{"compound": "Ca₃MnGa₃Ge₂", "system": "film with its surfaces parallel to the (10-10) planes, ~12 Å thick, indexed on the ordered crystal's axes, outermost Ca replaced by Y", "method": "GGA-PBEsol", "computed band gap Eg [eV]": 0.00}
{"compound": "(001)-oriented MgNi₄As₂ surface", "space_group": "#136", "system": "5.5-Å-thick slab", "method": "r²SCAN", "γ_surf [J/m²]": 1.55}
{"compound": "Ti₂NbMn₃", "space_group": "#123", "system": "tantalum substitutional on titanium, 1 out of 8", "method": "r²SCAN", "remark": "doubtful", "lattice parameter a [Å]": 3.031, "unit-cell edge length c [Å]": 9.135, "mean dopant-site bond length (CN = 14) [Å]": 2.813, "change in cell volume per atom [%]": 0.055}
{"compound": "LuAgTe2", "space_group": "P-421m", "system": "(100) surface, 3.4 Å film", "method": "HISS", "computed band gap Eg [eV]": 1.93}
{"compound": "In₄PAsSb₂", "space_group": "#115", "system": "tin substitutional on indium (next to 2 P and 2 Sb), 1 out of 16", "method": "SOGGA", "computed E_gap (HOMO-LUMO) [eV]": 0.000}
{"compound": "HfMoO₄", "space_group": "#141", "system": "chromium substitutional on molybdenum, 1 out of 4", "method": "r2SCAN+rVV10", "substitution energy [eV]": 0.54}
{"compound": "Fe₂PdNi₂", "space_group": "#127", "method": "EAM (force field)", "softest optical mode frequency at q = 0 (negative if unstable) [cm-1]": 10.71}
{"compound": "(100)-oriented CaZn₂GaAl surface", "space_group": "#44", "system": "8.1-Å-thick slab", "method": "GGA-PBEsol", "γ_surf [J/m²]": 1.14}
{"compound": "TiTaMoRu", "space_group": "#216", "system": "bismuth substitutional on tantalum, 1 out of 8", "method": "SCAN+rVV10", "remark": "doubtful: it includes the strain energy of another functional's geometry", "substitution energy [eV]": 2.38}
{"compound": "Hf₃S₂SeTe₃", "space_group": "#8", "system": "neutral antisite tellurium on the sulfur sublattice (site 2 of 2), supercell size: 27 atoms, reference: pure elements", "method": "LDA", "remark": "doubtful: it includes the strain energy of another functional's geometry", "formation energy E_f [eV]": 1.17}
{"compound": "ilmenite nickel titanate", "space_group": "#148", "system": "vanadium substitutional on nickel, 1 out of 8", "method": "GGA-PBEsol", "substitution energy [eV]": -3.05}
{"compound": "AgCu₇", "space_group": "#10", "system": "neutral silver vacancy, 32-atom supercell, Cu-rich conditions", "method": "GGA-PBEsol", "formation energy E_f [eV]": 1.11}